Simulation summary

MgSc2Se4 spinel / r2SCAN+rVV10 / mass per unit volume 4.14 g/cc / energy relative to competing phases 1 meV per atom / cohesive energy 4.84 eV/atom
Ag4Cu4O7 (space group I-4m2) / r²SCAN / mass per unit volume 7.03 g/cc / energy relative to competing phases 104 meV per atom / cohesive energy 3.54 eV/atom / electronic DOS g(EF) 0.13 per eV per atom
Ba2MnPt3 (space group P63/mmc) / r2SCAN+rVV10 / cell volume per atom 21.6 Å³/atom
Ca2AlVO6 (space group R-3) / r2SCAN+U / magnetization M 0.00 μB per atom
Sr4CaPtCd2 (space group Fmmm) / r²SCAN / cell volume per atom 35.0 Å³/atom
LaLu3S6 (space group P21/m) / r²SCAN / magnetization M 0.00 μB per atom
Cs2Li2PbO4 (space group P-1) / r²SCAN / mass per unit volume 5.15 g/cc / energy relative to competing phases 56 meV per atom / cohesive energy 3.57 eV/atom
BaSrAu4O4 (space group I-4m2) / an optimally tuned hybrid (PBE-based, with a spin-orbit correction) / calculated difference between the minimum direct gap and the fundamental gap with the optimally tuned hybrid functional 0.00 eV